Calculated properties

GGA-PBEsol run on ZrS2 (P2_1/c, no. 14), biaxial ε_∥ = -1.2%, (001) plane finished: maximum distance from Zr to its first-shell neighbors = 2.633 angstrom, out-of-plane strain ε_⊥ for the (001) orientation = 1.259 %
vdW-DF-cx run on Mn4AsP3 (P-6m2, no. 187) finished: computed band gap = 0.00 eV
DFT-LDA run on SbVTe4 (P-6m2, no. 187) finished: net magnetic moment μ = 0.11 μB per atom
MACE-MPA-0 (machine-learned potential) run on Al3PAsBi (Imm2, no. 44) finished: volume = 25.0 Å³ per atom
DFT-LDA run on AgCrSeTe (R3m, no. 160), external pressure of 2 GPa finished: density of states within about 0.2 eV of the Fermi energy = 0.428 states/eV per atom, average electron speed at the Fermi level = 3.567 10⁵ m/s, spin polarisation of the electronic states near the Fermi level = 98.57 %, largest local magnetic moment (spin contribution) = 2.812 μB
GGA-PBE run on Au2GaAl3 (Pmmm, no. 47) finished: computed band gap = 0.00 eV
PET-MAD-S 1.6 (machine-learned potential) run on MgHfSi (P63/mmc) finished: Hill shear modulus = 63.23 GPa, Hill Young's modulus E_H = 157.6 GPa, elastic stiffness coefficient c11 = 167.1 GPa, elastic stiffness coefficient c12 = 78.46 GPa, elastic stiffness coefficient c13 = 61.76 GPa, elastic stiffness coefficient c33 = 195.1 GPa
MACE-MPA-0 (machine-learned potential) run on LaTiPb (P6_3/mmc, no. 194) (remark: without LO-TO splitting) finished: maximum zone-center phonon frequency (no LO-TO splitting) = 185 1/cm
rSCAN run on V6BiSb (P-6m2, no. 187) finished: density of states within about 0.2 eV of the Fermi energy = 0.789 states/eV per atom
r2SCAN meta-GGA run on Y4Sc2InGaN8 (Cm, no. 8), biaxially strained by -3.6% in the (001) plane, cell otherwise fixed finished: orientationally averaged effective hole mass (harmonic average) = 0.672 m_0
PET-MAD-S 1.6 (machine-learned potential) run on InGaPAs (R3m, no. 160), biaxial ε_∥ = +2.4%, (0001) plane finished: volume = 25.1 Å³ per atom
GGA-PBE run on wurtzite MgSe (P63mc) finished: volume = 26.9 Å³ per atom